DFT results

We ran PBEsol on rhombohedral BaMgCu₂ (R3̄m, #166) and found that its elastic Debye temperature is 207.6 K. When tetragonal Ba₂AgCu (P4/mmm, #123) is calculated with r²SCAN+D3(BJ) (remark: doubtful), the mean Fermi velocity is 4.112 10⁵ m/s.